Computed values

formula & symmetry & system & theory & result \\
\hline
Y3PtGa3 & P-1 & neutral Ga vacancy (next to 1 Ga and 1 Pt), 28-atom cell, from the pure elements & DFT-r2SCAN & formation energy 2.6 eV \\
Cu2RhNiCa6 & Pm & - & PET-OMat-S (machine-learned potential) & shear modulus (Hill average) 15.20 GPa; Young's modulus (Hill average) 39.91 GPa; highest zone-centre vibration of the computed cell 224.0 cm⁻¹; energy of mixing from Ca3RhCu and Ca3NiCu in the P21/m structure 1.152 meV/atom; Poisson's ratio (Hill average) 0.313; longitudinal speed of sound in a polycrystal 4.005 km/s \\